DFT results

We ran DD-PBE0 on HSE06 geometries on Y on Al's site in wurtzite AlN (P63mc) (charge +1, spin 1/2, about Cs symmetry, nucleus: Al with 4 N at 1.87 to 1.90 Å, 4.53 Å from the atom with the most spin, mean of 2 alike) (remark: the isotropic part lacks core polarization) and found that its isotropic ²⁷Al hyperfine coupling a is 1.10 MHz and its axial ²⁷Al hyperfine coupling b (A∥ = a + 2b) is 1.84 MHz.
We ran r2SCAN on HSE06 geometries on substitutional Ir on the Al site (Ir_Al) in alpha-Al2O3 (R-3c) (charge +1, spin 1/2, about C3 symmetry, nucleus: Al with 6 O at 1.84 to 1.99 Å, 3.57 Å from the atom with the most spin, mean of 3 alike) (remark: the isotropic part lacks core polarization) and found that its isotropic ²⁷Al hyperfine coupling a is 1.80 MHz and its axial ²⁷Al hyperfine coupling b (A∥ = a + 2b) is 0.74 MHz.
We ran DD-PBE0 on HSE06 geometries on the Be–Al complex (Be_B–Al_B) in h-BN (at the measured lattice, charge 0, spin 1/2, about C1 symmetry, nucleus: Al with 4 N at 1.75 to 2.03 Å, part of the defect, 1.79 Å from the atom with the most spin) (remark: the isotropic part lacks core polarization) and found that its isotropic ²⁷Al hyperfine coupling a is -35.5 MHz and its axial ²⁷Al hyperfine coupling b (A∥ = a + 2b) is 4.94 MHz.
We ran HSE on the N–Al complex (N_O–Al_Sn) in rutile SnO2 (P4_2/mnm) (charge -1, spin 1/2, about C2v symmetry, nucleus: Al with 5 O at 1.92 to 1.97 Å and 1 N at 2.03 Å, part of the defect, 2.03 Å from the atom with the most spin) (remark: the isotropic part lacks core polarization) and found that its isotropic ²⁷Al hyperfine coupling a is -24.3 MHz and its axial ²⁷Al hyperfine coupling b (A∥ = a + 2b) is 0.59 MHz.